PET-OMAD-S (machine-learned potential) gives Rb2TlKH4 (Cmmm) (remark: without LO-TO splitting) a highest-frequency Γ mode without LO–TO splitting of 803 cm^-1.
GGA-PBEsol predicts that Y4SiSeS2 (P2/m) has a mean atomic volume of 22.0 Å3/atom.
r²SCAN gives TiNb2Mn3 (P4/mmm) ([100] axis strained uniaxially by +1%) a magnetic moment of 0.08 μB/atom.
DFT-LDA predicts that HfPtAgCu (I-4m2) (on the lattice of HfPtPdCu) has a D(E) averaged from about 0.2 eV below to about 0.2 eV above E_F of 0.464 states/eV per atom and a Fermi velocity averaged over the Fermi surface of 3.098 10⁵ m/s.
GGA-PBEsol gives Zr3Au (P4/mmm) (keeping the Nb3Au lattice) a D(E) averaged from about 0.2 eV below to about 0.2 eV above E_F of 1.065 states/eV per atom, a Fermi velocity averaged over the Fermi surface of 3.653 10⁵ m/s, a direction-averaged Drude plasma frequency of 5.714 eV, a ħω_p,ab of 6.104 eV, a c-axis Drude plasma frequency of 4.841 eV and a direction-averaged resistivity scaling figure of merit (ρ_0λ) of 7.166 10⁻¹⁶ Ω m².
r²SCAN predicts that RhIn2 (I4/mcm) (remark: doubtful) has a mean atomic volume of 21.1 Å3/atom.
PBEsol+D3(BJ) gives NaCdP (P6_3/mmc) (remark: doubtful: it relaxed to a cell whose proportions differ from the given one's by over 8%) an enthalpy of formation of -0.26 eV per atom.
LAK predicts that TaRuIrRh (Pmmm) has an enthalpy of formation of -0.57 eV per atom.